DFT results

Cs3AsS3 in P213 was studied in HSE06, where its calculated minimum direct band gap equals 3.38 eV.
LuHfIrPtSb2 in R3m, No. 160 was studied in r²SCAN+rVV10, where its calculated minimum direct band gap equals 0.87 eV.
Within HSE06, HBr in Pnma is found to have a calculated minimum direct band gap of 5.96 eV.
CaHfSi2O7 in C2, No. 5 was studied in HSE06, where its calculated minimum direct band gap equals 6.95 eV.